DFT results

cubic Cr$_{2}$WTa [Fm-3m, No. 225] by HSE06 => mean density of states in a window of roughly ±0.4 eV centred on E$_{F}$ 0.530 states/eV per atom
monoclinic pentacopper silicide (Cu$_{5}$Si) [Cm, No. 8] by HSE06 => mean density of states in a window of roughly ±0.4 eV centred on E$_{F}$ 0.226 states/eV per atom
monoclinic Ni$_{2}$Pt$_{4}$GeSi$_{2}$ [Pm, No. 6], point defect In$_{Si}$ (site 2 of 2), 1 in 8 by r2SCAN+rVV10 => mean density of states in a window of roughly ±0.4 eV centred on E$_{F}$ 0.297 states/eV per atom
trigonal PtSeTe [P3m1, No. 156], neutral point defect V$_{Se}$ (site 4 of 4), 36-atom cell by r2SCAN+rVV10 => mean density of states in a window of roughly ±0.4 eV centred on E$_{F}$ 0.351 states/eV per atom
monoclinic WHf$_{3}$O$_{8}$ [P2, No. 3] by PBEsol => mean density of states in a window of roughly ±0.4 eV centred on E$_{F}$ 0.516 states/eV per atom
orthorhombic AlPt$_{2}$ [Pnma, No. 62], point defect Sn$_{Al}$, 1 in 8 by PBEsol => mean density of states in a window of roughly ±0.4 eV centred on E$_{F}$ 0.358 states/eV per atom
orthorhombic Ni$_{2}$RhTa [Amm2, No. 38] by LDA => mean density of states in a window of roughly ±0.4 eV centred on E$_{F}$ 0.492 states/eV per atom
Ca2Sr6NiPd [Amm2] by OFR2 => mean density of states in a window of roughly ±0.4 eV centred on E$_{F}$ 0.731 states/eV per atom